First-principles data

DFT (LDA) run on Mg2AuZn3 (R-3m) finished: density of states within about 0.4 eV of the Fermi level = 0.237 states/eV per atom
vdW-DF-cx run on monoclinic IrNa2O4 (C2/m) finished: density of states within about 0.2 eV of the Fermi level = 0.589 states/eV per atom, spin polarisation near the Fermi level = 72.71 %, largest spin moment on one atom = 0.460 μB
DFT (LDA) run on cubic CrRb3H6 (Fm-3m) finished: largest spin moment on one atom = 2.872 μB
PET-OMat-S (machine-learned potential) run on MnPdCu4 (F-43m), Mg substituting for Mn, 1 in 4 finished: substitution energy = -0.90 eV
rVV10 run on Cu2SnCl6 (R3), I substituting for Cl (site 2 of 2), 1 in 24 finished: substitution energy = 0.59 eV
HSE06+D3 run on rhombohedral La2GeI2 (R-3m), isolated sheet, thickness of 2 layers finished: calculated band gap = 0.76 eV
vdW-DF3-opt2 run on FeSb4 (C2221) finished: calculated gap between filled and empty levels = 0.165 eV
DFT-r2SCAN run on beta-SrHN(110) surface, 10.4 Å thick layer finished: ionization potential = 3.05 eV
HSEsol run on Zr3InN (Cmcm) finished: density of states within about 0.4 eV of the Fermi level = 0.408 states/eV per atom
DFT-PBEsol run on trigonal Cu9NiPt2 (P-3m1) finished: elastic constant C33 = 311.8 GPa, elastic constant C44 = 50.04 GPa, Poisson's ratio (Hill average) = 0.358, longitudinal speed of sound in a polycrystal = 4.812 km/s, transverse speed of sound in a polycrystal = 2.265 km/s, elastic Debye temperature = 332.1 K
DFT-r2SCAN run on monoclinic Al5AgCoRu3 (Cm), Pd dopant on a Ru site (next to 1 Ag, 7 Al, 2 Co and 4 Ru), 1/9 substitution finished: substitution energy = 0.22 eV
PET-OMAD-S (machine-learned potential) run on Au5Cu4Al (P4/mmm), Hg substituting for Au (next to 2 Au and 8 Cu), 1 in 20 finished: substitution energy = 0.25 eV